Calculated properties

Compound & Symmetry & Case & Functional & Remark & Result \\
\hline
YIn$_{3}$Cu$_{4}$O$_{8}$ & R$\bar{3}$m & - & PBEsol & - & second-order elastic constant C$_{44}$ 16.23 GPa; maximum zone-centre phonon frequency ω$_{max}$ of the modelled cell 664.0 1/cm; energy relative to the composition-weighted average of YCuO$_{2}$ and InCuO$_{2}$ in their R$\bar{3}$m forms 20.30 meV atom⁻¹; Poisson's ratio (Hill) 0.379; v$_{L}$ (polycrystal) 5.400 km s⁻¹; polycrystalline transverse sound velocity 2.380 km s⁻¹ \\
ScNbMoGa & P4mm & - & PBEsol & without LO-TO splitting & maximum zone-center phonon frequency (no LO-TO splitting) 269 1/cm \\
CuAg$_{2}$Al & I4/mmm & - & LDA & - & computed bandgap 0.00 eV \\
Rb2NaLiTe2 & P-4m2 & on the lattice of Cs2NaLiTe2 & HSE06 & - & computed minimum direct band gap 2.799 eV \\